formula  space group  method  remark  top optical phonon [cm⁻¹]
tetragonal Zn2AuBaSi  I4mm, No. 107  GGA-PBEsol  without LO-TO splitting  263
BaCaSbH  P63mc  GGA-PBEsol  without LO-TO splitting  898
trigonal Mg2PbSe2Te  P3m1, No. 156  PET-OMAD-S (machine-learned potential)  without LO-TO splitting  274
TaPt  Pm-3m  WC  without LO-TO splitting  34
SrLi2Cu  Cmcm  HSE  without LO-TO splitting  309
rhombohedral NiCo6Fe2La3  R-3m, No. 166  PET-OMat-S (machine-learned potential)  without LO-TO splitting  251
tetragonal Ni2PtCu5  I4/mmm, No. 139  GGA-PBEsol  without LO-TO splitting  273
cubic In6Mg2N  Fm-3m, No. 225  PET-MAD-S 1.6 (machine-learned potential)  without LO-TO splitting  194